Calculated properties

| formula | system | theory | remark | log₁₀[k∞(100 °C)/(cm³ molec⁻¹ s⁻¹)] | log₁₀[k∞(200 °C)/(cm³ molec⁻¹ s⁻¹)] | log₁₀[k∞(300 °C)/(cm³ molec⁻¹ s⁻¹)] | log₁₀[k∞(400 °C)/(cm³ molec⁻¹ s⁻¹)] |
|---|---|---|---|---|---|---|---|
| bimolecular gas-phase abstraction step CH3 + ZnCl2 → CH3Cl + ZnCl | - | transition-state theory with Eckart tunneling on CCSD(T)//ωB97X-D3(BJ) | this method's rates of abstraction were about tenfold off measurements; its basis overbinds saddles with such heavy atoms, so the barrier is probably too low | -26.5 | -23.3 | -21.2 | -19.7 |
| gas-phase abstraction Cu(iPr-amd) + OH → Cu(CH3CH(CH3)NC(CH2)NCH(CH3)CH3) + H2O | iPr-amd: N,N'-diisopropylacetamidinate | transition-state theory with Eckart tunneling on PW6B95-D3(BJ)//ωB97X-D3(BJ) | not checked against measurements; overstated, as the saddle lies below the reactants; the pair may be trapped as a complex | -9.3 | -9.2 | -9.4 | -9.7 |
| the gas-phase protolysis Ti(CH3)Cl3 + HCl → TiCl4 + CH4 | - | transition-state theory with Eckart tunneling on ωB97M-V//ωB97X-D3(BJ) | this method missed its lab check on rates | -22.6 | -20.7 | -19.4 | -18.5 |
| the gas-phase silylation InCl3 + SiH4 → In(SiH3)Cl2 + HCl | - | transition-state theory with Eckart tunneling on PW6B95-D3(BJ)//ωB97X-D3(BJ) | not checked against measurements | -30.7 | -26.9 | -24.4 | -22.5 |
| the gas-phase protolysis Ti(N(CH3)2)4 + NH3 → Ti(N(CH3)2)3(NH2) + HN(CH3)2 | - | transition-state theory with Eckart tunneling on PW6B95-D3(BJ)//ωB97X-D3(BJ) | the same calculation in ωB97M-V missed its lab check on rates | -22.0 | -20.4 | -19.2 | -18.4 |
| the gas-phase ligand exchange SiH3N(CH3)2 + SiH2I2 → SiH3I + SiH2IN(CH3)2 | - | transition-state theory with Eckart tunneling on PW6B95-D3(BJ)//ωB97X-D3(BJ) | not checked against measurements | -22.6 | -21.2 | -20.3 | -19.6 |
| abstraction reaction AlH(CH3)2 + H → AlH(CH2)(CH3) + H2 in the gas phase | - | transition-state theory with Eckart tunneling on CCSD(T)//ωB97X-D3(BJ) | this method's rates of abstraction were about tenfold off measurements | -14.5 | -13.7 | -13.2 | -12.7 |
| silyl-transfer reaction Al(CH3)2Cl + Si2H6 → Al(SiH3)(CH3)Cl + SiH3CH3 in the gas phase | - | transition-state theory with Eckart tunneling on CCSD(T)//ωB97X-D3(BJ) | not checked against measurements | -36.6 | -32.1 | -29.1 | -27.0 |
| gas-phase reaction SiCl(CH3)3 + SiH(OSiH3)3 → SiH(CH3)3 + SiCl(OSiH3)3 | second reactant: a molecular model of a hydride; surface modeled: silica | transition-state theory with Eckart tunneling on ωB97M-V//ωB97X-D3(BJ) | not checked against measurements | -39.7 | -34.6 | -31.3 | -28.9 |
| silyl-transfer reaction SiH3N(CH3)2 + SiH4 → CH3N(CH3)SiH2SiH3 + H2 in the gas phase | - | transition-state theory with Eckart tunneling on PW6B95-D3(BJ)//ωB97X-D3(BJ) | not checked against measurements | -43.8 | -37.5 | -33.4 | -30.4 |
| gas-phase abstraction Ru(cymene)(tmm) + OH → Ru(cyclo[C(C(CH3)2)CHCHC(CH3)CHCH])(tmm) + H2O | cymene: p-cymene, tmm: trimethylenemethane | transition-state theory with Eckart tunneling on PW6B95-D3(BJ)//ωB97X-D3(BJ) | not checked against measurements; overstated, as the saddle lies below the reactants | -9.4 | -9.7 | -10.2 | -10.6 |
| gas-phase formation of WOClF3 and HF from WOF4 and HCl by protonolysis | - | transition-state theory with Eckart tunneling on PBE0-D3(BJ)//ωB97X-D3(BJ) | the same calculation in ωB97M-V missed its lab check on rates | -19.7 | -18.3 | -17.3 | -16.7 |
| gas-phase formation of SiCl(CH3)2(NHNH2) and CH4 from SiCl(CH3)3 and N2H4 by protonolysis | - | transition-state theory with Eckart tunneling on PW6B95-D3(BJ)//ωB97X-D3(BJ) | the same calculation in ωB97M-V missed its lab check on rates | -44.4 | -38.2 | -34.1 | -31.2 |
| gas-phase protolysis Si(CH3)3(N(CH3)2) + CH3OH → Si(CH3)3(OCH3) + HN(CH3)2 | - | transition-state theory with Eckart tunneling on r²SCAN-D4//ωB97X-D3(BJ) | the same calculation in ωB97M-V missed its lab check on rates | -24.3 | -22.3 | -21.0 | -20.1 |
| oxidative addition reaction PtCl2(CO) + N2H4 → Pt(NH2)2Cl2(CO) in the gas phase | - | transition-state theory with Eckart tunneling on ωB97M-V//ωB97X-D3(BJ) | this method missed its lab check on rates; spin-contaminated; may be far slower at low pressure; the pair may be trapped as a complex | -23.1 | -21.3 | -20.1 | -19.2 |
| gas-phase formation of Pt(CH2CHCH2)Cl and CH3CHCH2 from Pt(CH2CHCH2)2 and HCl by protonolysis | - | transition-state theory with Eckart tunneling on PW6B95-D3(BJ)//ωB97X-D3(BJ) | the same calculation in ωB97M-V missed its lab check on rates; a lower saddle may exist | -23.3 | -21.1 | -19.6 | -18.6 |